Ga-Zn-O in the amorphous phase (Ga:Zn at. ratio 5:1), O atom (bonded to 3 Ga; 2.96 Å from the defect) at an O vacancy with one H 2.9 Å away (charge -1; as H on metal; the missing O was bonded to 3 Ga; the metals nearest to the vacant site are Ga at 1.6 Å, Ga at 1.6 Å, Ga at 2.1 Å, Ga at 3.4 Å and Ga at 3.4 Å) / r2SCAN meta-GGA (remark: not checked against measurements; a learned potential made the glass; metals trap two of the electrons; without the cell's charged background, about 0.2 eV higher per unit of positive charge; with the core hole its sign may differ) / initial-state chemical shift of the O 1s binding energy from its mean in the defect-free film: 0.11 eV / initial-state O 1s core-level binding energy shift relative to the same atom in the defect-free structure: 0.04 eV
non-crystalline In–Ga–Zn oxide with [In]:[Ga]:[Zn] = 3:2:1, O atom (bonded to 1 In, 1 Ga and 1 Zn; to 2 In, 1 Ga and 1 Zn without the defect; 3.71 Å from the defect) at interstitial H (charge -1; as a hydroxyl; nearest metals Ga at 2.4 Å, In at 2.7 Å, Ga at 2.8 Å, Ga at 3.0 Å and Ga at 3.0 Å) / r2SCAN meta-GGA (remark: not checked against measurements; a learned potential made the glass; metals trap two of the electrons, and in HSE06 such forms are almost never as stable as charge +1; without the cell's charged background, about 0.2 eV higher per unit of positive charge; with the core hole its sign may differ) / initial-state chemical shift of the O 1s binding energy from its mean in the defect-free film: -0.10 eV / initial-state O 1s core-level binding energy shift relative to the same atom in the defect-free structure: -0.22 eV
Ga-Zn-O in the amorphous phase (Ga:Zn at. ratio 1:1), O atom (neighbours Zn at 1.93 Å (which has 4 O), Ga at 1.95 Å (4 O), Zn at 2.07 Å (4 O), Zn at 2.16 Å (4 O)), defect-free, melt-quenched sample 8 / r2SCAN meta-GGA (remark: not checked against measurements; a learned potential made the glass) / initial-state chemical shift of the O 1s binding energy from its mean in the defect-free film: 0.32 eV
non-crystalline In–Ga–Zn oxide with [In]:[Ga]:[Zn] = 1:4:1, O atom (bonded to 2 Ga and 1 Zn; 3.24 Å from the defect) at an O vacancy holding one H (charge -1; as H on metal; the missing O was bonded to 3 Ga; nearest metals Ga at 1.6 Å, Ga at 1.7 Å, Ga at 2.1 Å, Ga at 3.4 Å and Ga at 3.5 Å) / r2SCAN meta-GGA (remark: not checked against measurements; a learned potential made the glass; metals trap two of the electrons, and in HSE06 such forms are almost never as stable as charge +1; without the cell's charged background, about 0.2 eV higher per unit of positive charge; with the core hole its sign may differ) / initial-state chemical shift of the O 1s binding energy from its mean in the defect-free film: -0.03 eV / initial-state O 1s core-level binding energy shift relative to the same atom in the defect-free structure: -0.08 eV